First-principles data

1. Sr2Hf2ZrO8 (space group C2/m): DFT-PBEsol K0 116 GPa
2. Cs2AcLaSe3S (space group Pm): DFT-PBEsol K0 34 GPa
3. MgCd2Zn2S5 (space group Imm2): DFT-PBEsol K0 67 GPa
4. Rb3K2AgSb2 (space group R-3m): PET-OMAD-S+D3(BJ) (machine-learned potential) K0 18 GPa
5. ScHfTi2N4 (space group P2/m): SevenNet-l3i5 (machine-learned potential) K0 258 GPa
6. La2N (space group P4/mmm): SevenNet-0 (machine-learned potential) K0 59 GPa
7. CuHg2GaSeS3 (space group P1): PET-OMAD-S (machine-learned potential) K0 65 GPa
8. Pb2SeS3 (space group Fmm2): BEEF-vdW K0 47 GPa
9. PdSnTe4 (space group C2/m): rVV10 K0 42 GPa
10. Hf4NiZn (space group Cmmm): DFT-PBEsol K0 131 GPa
11. Sn3Si7 (space group I-4m2): DFT-PBEsol K0 73 GPa
12. H2InIBr4 (space group P1): rVV10 K0 9 GPa
13. Cs3Au2I (space group Immm): DFT-PBEsol K0 10 GPa
14. Sn3Pb2Si3 (space group Amm2): MACE-MPA-0 (machine-learned potential) K0 38 GPa
15. Sr3AsClBr2 (space group P4/mmm): HSEsol K0 34 GPa
16. CrMnCoSi (space group F-43m): DFT-PBEsol (remark: doubtful) K0 221 GPa